DFT results

HSE06-D3(BJ)//r²SCAN+rVV10 gives (cyclopentadienyl)indium adsorbed on a full inhibitor layer of (dimethylamino)trimethylsilane (bound by SiMe3(NMe2) + H* → SiC3H9* + C2H7N; 2.8 per nm²), less one molecule per cell, on amorphous SiO2 with 4.1 OH per nm² (1.45 nm² cell) (remark: not checked against measurements; one patch of a glass that a learned potential made; the slab has a lower form) a molecular adsorption energy (negative if bound) of -0.66 eV.
optB88-vdW//r²SCAN+rVV10 predicts that bis(tert-butylimido)bis(dimethylamido)molybdenum adsorbed on a full inhibitor layer of butanal (bound by butanal → C4H7O* + ½ H2; 4.0 per nm²) on W (110), bare (1.48 nm² cell) (remark: not checked against measurements) has a molecular adsorption energy (negative if bound) of -0.98 eV.
rev-vdW-DF2//r²SCAN+rVV10 predicts that trimethylaluminium adsorbed on a full inhibitor layer of acetic acid (bound by AcOH → C2H3O2* + ½ H2; 7.6 per nm²) on Ru (0001), bare (1.57 nm² cell) (remark: not checked against measurements; the inhibitors move aside, over an unknown barrier) has a molecular adsorption energy (negative if bound) of -0.62 eV.
r²SCAN+rVV10 predicts that MoO2Cl2 adsorbed on a full inhibitor layer of acetylacetone (enol) (bound by Hacac + NH2* → C5H7O2* + NH3; 3.4 per nm²), less one molecule per cell, on a-Si<sub>3</sub>N<sub>4</sub> with 4.3 NH<sub>2</sub>/nm² and 4.3 NH/nm² (1.16 nm² cell) (remark: not checked against measurements; one patch of a glass that a learned potential made; the slab has a lower form) has a molecular adsorption energy (negative if bound) of -1.02 eV.